Calculated properties

ωB97M-V//r²SCAN+rVV10 with a CCSD(T) cluster correction gives the etch step (*Si)2(*SiF)SiF + HF(g) → (*Si)2SiF2 + *SiHF (HF breaking the Si-Si dimer bond) on dimer-reconstructed Si(100)-(2×1) surface with each dimer atom capped by one F (A = 1.18 nm² per surface cell) (remark: not checked against measurements) an adsorption energy before reaction (negative if bound) of -0.28 eV and a reaction energy (from the separated reactants to the product) of -1.66 eV. HSE06-D3(BJ)//r²SCAN+rVV10 predicts that the etch step (*O)SiF3 + HF(g) → *OH + SiF4(g) (HF breaking the last Si-O back bond; once the site has reacted with 2 HF) on amorphous SiO₂ slab with an areal density of 4.1 OH per nm² (starting geometry around one Si atom: Si-F bonds of 1.56, 1.57 and 1.57 Å, Si-O bond of 1.60 Å, in a cell of 1.45 nm²) (remark: not checked against measurements; one patch of a glass that a learned potential made; one site of one small amorphous model; the surface is metastable, as it has a lower form) has an adsorption energy before reaction (negative if bound) of -0.51 eV, a reaction energy (from the separated reactants to the separated products) of 0.03 eV, a reaction energy (from the separated reactants to the separated products, at the best site found) of -0.16 eV and a reaction energy (from the separated reactants to the adsorbed products, before desorption) of -0.35 eV.